Simulation summary

orthorhombic ordered HfGe<sub>0.75</sub>Sn<sub>0.25</sub> (Cmm2) by PBEsol (remark: doubtful: it relaxed to a cell whose proportions differ from the given one's by over 8%) => calculated electronic band gap 0.00 eV
orthorhombic BiMgPSn (I2<sub>1</sub>2<sub>1</sub>2<sub>1</sub>) by HSE06 => calculated electronic band gap 0.47 eV
orthorhombic Au<sub>3</sub>Zr (Pmmn), +3% biaxial strain in the (010) plane by EAM (force field) (remark: doubtful: it relaxed to a cell whose proportions differ from the given one's by over 8%) => cell volume per atom 19.7 A^3/atom
Ga<sub>4</sub>S<sub>2</sub>SeTe, sheet, -0.75% uniaxial strain along a shortest lattice vector by MS2 (remark: doubtful) => ionization energy 5.56 eV
monoclinic F<sub>4</sub>Pb (C2/c) by HSE06+D3 => D<sub>calc</sub> 7.636 g/cm3, mean nearest-neighbour distance 2.091 angstrom, unit cell dimension a 6.827 angstrom, b-axis length 5.055 angstrom, interaxial angle β in the conventional cell 93.85 °, average Pb-site bond length (4 nearest neighbors) 2.092 angstrom; vs expt.: F4Pb (I4/mmm): density 6.7 g/cm³ (293 K)
tetragonal HgO<sub>6</sub>Ta<sub>2</sub> (P4<sub>2</sub>/mnm) by vdW-DF2 => effective mass of electrons 0.99 m_0
tetragonal BiTi<sub>7</sub> (I4/mmm), +3% biaxial strain in the (110) plane, other dimensions held by PBEsol (remark: doubtful: the average over energy may be far from the value at the Fermi level itself, and can even change the other way) => D(E) averaged from about 0.2 eV below to about 0.2 eV above E<sub>F</sub> 1.376 states/eV per atom
monoclinic C<sub>4</sub>Ti<sub>2</sub>WZr (C2/m) by SOGGA11 => D(E) averaged from about 0.2 eV below to about 0.2 eV above E<sub>F</sub> 0.314 states/eV per atom
cubic GeMn<sub>7</sub> (Fm-3m) by r²SCAN => D<sub>calc</sub> 6.253 g/cm3, mean nearest-neighbour distance 2.779 angstrom, unit cell dimension a 7.860 angstrom, average Mn-site bond length (12 nearest neighbors) 2.779 angstrom
tetragonal MoO<sub>6</sub>Sc<sub>2</sub> (I-42m), on the lattice of Lu2MoO6 by HSE06 => calculated electronic band gap 4.58 eV
orthorhombic Cu<sub>2</sub>I<sub>4</sub>Mn (Fmm2) by PBEsol+DMFT => largest local d moment surviving at long times in the paramagnet 4.872 Bohr magnetons, maximum short-time (τ = 0) d-shell moment 4.885 Bohr magnetons
tetragonal CoCr<sub>2</sub>Rh<sub>4</sub>V (I4/mmm), at 6 GPa by SOGGA11 => magnetic moment 0.14 Bohr magnetons per atom
rhombohedral Ge<sub>4</sub>IrNi<sub>2</sub> (R-3m) by GAM => cell volume per atom 15.6 A^3/atom
triclinic AsSe<sub>4</sub>Tl<sub>3</sub>Zn (P1) by r²SCAN => orientationally averaged effective hole mass (harmonic average) 0.293 m_0
NiCr2SnO6 (R3) by PBEsol => max. atomic spin moment m<sub>s</sub> 2.794 Bohr magnetons
orthorhombic FeMn<sub>4</sub>Ni<sub>3</sub> (Pmmm), +2% uniaxial strain along [010] by r²SCAN => D(E) averaged from about 0.2 eV below to about 0.2 eV above E<sub>F</sub> 0.392 states/eV per atom, DOS spin polarization near E<sub>F</sub> -6.25 %, max. atomic spin moment m<sub>s</sub> 3.688 Bohr magnetons
Mn2CuAl5 (Amm2) by PBEsol+DMFT => largest local d moment surviving at long times in the paramagnet 2.257 Bohr magnetons, maximum short-time (τ = 0) d-shell moment 2.719 Bohr magnetons
triclinic Br<sub>6</sub>PdS<sub>2</sub> (P-1), at 4 GPa by HSE06 => calculated min. direct gap 1.863 eV
AgCd2GaS4 (Pmn21), -3% biaxial strain in the (001) plane by MACE-MPA-0 (machine-learned potential) => E<sub>strained</sub> − E<sub>unstrained</sub> 12.73 meV atom⁻¹, average in-plane normal stress (+ tensile, − compressive) -2.832 GPa
CO<sub>2</sub> phase I by r²SCAN+rVV10 => effective mass of electrons 0.71 m_0
tetragonal Ni<sub>7</sub>Ta (I4/mmm), on the lattice of TaPd7 by PBEsol+SOC => calculated electronic band gap 0.00 eV
La3YLu2O9 (P3m1), +1.5% uniaxial strain along [0001] by MACE-MPA-0 (machine-learned potential) => cell volume per atom 14.9 A^3/atom
monoclinic Cu<sub>2</sub>GeS<sub>2</sub>Te<sub>2</sub>Zn (C2) by HSE12 => calculated min. direct gap 1.346 eV
In3AlGa2As3Sb3 (P31m) by r²SCAN => modulus of rigidity (Hill average) 30.51 GPa, Hill Young's modulus E<sub>H</sub> 77.36 GPa, single-crystal elastic constant C11 100.9 GPa, single-crystal elastic constant C12 38.22 GPa, single-crystal elastic constant C13 25.66 GPa